Computed values

Calculations on BP (space group Pa$\bar{3}$) with DFT (r2SCAN) yield a mass density of 3.13 g/cm3 and an energy of cohesion of 4.90 eV atom⁻¹. In the lab, BP (F-43m) shows a cohesive energy of 984 kJ/mol (heats of formation). In the lab, BP (cubic, F-43m) shows a density of 2.97 g/cm³ (theoretical density).

Calculations on TiV$_{2}$Mn$_{4}$Ga (space group I4/mmm) with DFT (r2SCAN) yield a mass density of 6.88 g/cm3, an energy above the convex hull of competing phases of 22 meV atom⁻¹, an energy of cohesion of 3.96 eV atom⁻¹ and a D(E$_{F}$) of 0.30 per eV per atom.